DFT results

| Crystal | System | Theory | Remark | XPS chemical shift of B 1s vs. B bonded to 3 F in BF3(g) (adsorbate-free surface work function added) [eV] |
|---|---|---|---|---|
| Mo(110)-(2×1) with 0.5 ML of O in threefold hollow sites | B atom (bonded to 3 F, and to O of the surface) of intact adsorbed BF3, at a coverage of 0.89/nm² | PBEsol ΔSCF on r2SCAN+rVV10 geometries | not checked against measurements | -4.01 |